Computed values

Cd4Zn2S3Te3 (P3m1, No. 156), gallium-on-cadmium substitution (Ga_Cd) (site 2 of 4), site fraction 1/12
functional: PBEsol
remark: doubtful: the moment doesn't fit the electron count, so bands are partly filled on this k-mesh
net spin moment of the cell: 0.634 μB
largest spin moment on one atom: 0.133 μB

MgZrCo4 (F-43m, No. 216)
functional: r2SCAN
lattice constant a: 6.867 Å

GaGeSe (R-3m), sheet, 1 layer
functional: HISS
calculated band gap: 1.69 eV

ordered In0.25Ga0.75As (Pmm2, No. 25), neutral copper in an interstitial position (Cu_i), vs. pure elements, 32 atoms/cell
functional: LDA
remark: doubtful: it includes the strain energy of another functional's geometry
formation energy: 1.66 eV

SrAl6HfO12 (C2, No. 5), neutral oxygen vacancy (V_O) (site 2 of 6), simulation box of 40 atoms
functional: HSE06
largest shift of a host atom: 0.793 Å

SrPd2InSn (P4/nmm, No. 129)
functional: PBEsol
formation energy: -0.69 eV/atom

SnPS3 (R-3, No. 148), sheet, 3 ML
functional: HSEsol
electron affinity: 4.02 eV

Ga5AlNP5 (Pm, No. 6), neutral gallium vacancy (V_Ga) (site 5 of 5), vs. pure elements, 24 atoms/cell
functional: HSE06
remark: doubtful: it includes the strain energy of another functional's geometry
formation energy: 5.03 eV

ordered InTe0.5Se0.5 (P-3m1, No. 164), sheet, 1L
functional: r²SCAN+D3(BJ)
cleavage energy: 0.25 J/m2

BaPb2C2O6F2 (R-3m, No. 166), indium-on-lead substitution (In_Pb), site fraction 1/8
functional: rVV10
remark: doubtful: the result may have an error that comes from the set-up or the analysis
largest spin moment on one atom: 0.191 μB

Ba3Mg6Pt3AgAu2 (Fmm2, No. 42)
functional: SCAN+rVV10
density of states within about 0.4 eV of the Fermi level: 0.406 states/eV per atom
energy of mixing from BaMg2PtAu and BaMg2PtAg in the I4mm structure: 0.072 meV/atom

SnGeSe2 (P21/m), sheet, 1 layer
functional: r2SCAN
remark: doubtful: it includes the strain energy of another functional's geometry
formation energy: -0.25 eV/atom

foordite (tin niobate), (001) slab, 11.1 Å thick
functional: PET-OMAD-S (machine-learned potential)
surface energy: 0.74 J/m2

(010) Ta3Mo surface (Immm, No. 71), 9.2 Å thick
functional: r²SCAN+SOC
calculated band gap: 0.00 eV

Be4B (P4/nmm)
functional: BEEF-vdW
density of states within about 0.2 eV of the Fermi level: 0.090 states/eV per atom

LiErS2 (R-3m)
functional: PBEsol
remark: doubtful: the run may have ended in a false, metastable or unconverged electronic or spin state
lattice constant a: 3.844 Å
lattice constant c: 18.01 Å
observed: a = 3.875, c = 18.63 Å (α-NaFeO2 type, X-ray diffraction)